{"compound": "O at the asymmetric 70° grain boundary (10 -6 -4 1)/(8 -6 -2 -9) in hcp Ru", "system": "lowest arrangement found, 1.99 solute atoms per nm²", "method": "r2SCAN meta-GGA", "remark": "not checked against measurements; the solute changed the boundary's structure", "segregation energy from its most stable site in bulk Ru (negative if bound) (mean per solute atom) [eV]": -2.72}